Simulation summary

Within GGA-PBEsol, Nb6PtSn (#200) is found to have a V/N of 17.5 Å3/atom.
Mo3CuAl2 (Pm) (on the lattice of Ti3CuAl2) was studied in GGA-PBEsol, where its mean nearest-neighbor separation equals 2.674 Å and its mean radius of the first coordination shell around the molybdenum site equals 2.811 Å.
Cu2ZnZrSe4 (#121) (+3% shear strain between [001] and [100]) was studied in r²SCAN, where its computed Eg^dir equals 1.016 eV.
Ba4BiTaO8 (#65) was studied in r²SCAN+D3(BJ) (remark: doubtful), where its hole effective mass (harmonic mean over directions) equals 0.659 m₀.